* Rb3Fe2S4 (Pnma): r2SCAN+rVV10 shifted to the HSE06 gap refractive index at 589 nm (along a) 2.12, refractive index at 589 nm (along b) 2.62, refractive index at 589 nm (along c) 2.11
* CsHTe (Amm2): DFT-HSE06 computed least direct gap 1.63 eV, computed band gap with spin-orbit coupling 1.12 eV, computed least direct gap with spin-orbit coupling 1.43 eV
* In₅PtPdBa (Imm2): DFT-r2SCAN unscreened plasma energy of free electrons 4.48 eV, least unscreened plasma energy over polarisations 3.88 eV, lowest plasmon 11.22 eV, plasmonic quality −ε1/ε2 at 633 nm 0.59, sunlight absorbed by an opaque piece 35 %, daylight through a 10 nm film 26 %
* C₈H₁₄Cl₂N₁₀ (P-1): r2SCAN+rVV10 field gradient Vzz (Cl) 1.61 ×10²¹ V/m², field gradient's asymmetry (Cl) 0.92, quadrupole coupling size (Cl) 3.19 MHz, highest NQR line (Cl) 1.81 MHz
* Sc4SiC2Sb (P-6m2): DFT-r2SCAN band centre from the Fermi level (filled shells, Sb 5s) -9.63 eV, electrons per atom (filled shells, Sb 5p) 3.6, band centre from the Fermi level (filled shells, Sb 5p) -3.18 eV
* Pt₂PdHf (P4/mmm): DFT-r2SCAN plasma frequency 2.51 eV, rms Fermi velocity 6.87 ×10⁵ m/s, resistivity times mean free path 63.3 ×10⁻¹⁶ Ω m², lowest plasma frequency 2.46 eV, highest plasma frequency 2.59 eV, resistivity times mean free path along best axis 56.0 ×10⁻¹⁶ Ω m²
* PdMn₂Ti₃ (P4/mmm): DFT-r2SCAN nearest neighbours (Ti–Mn) 2.51 Å, nearest neighbours (Ti–Pd) 2.74 Å
* Fe₄YB₂ (Cmmm): DFT-r2SCAN resistivity times mean free path along worst axis 22.3 ×10⁻¹⁶ Ω m², spin polarisation of current 15 %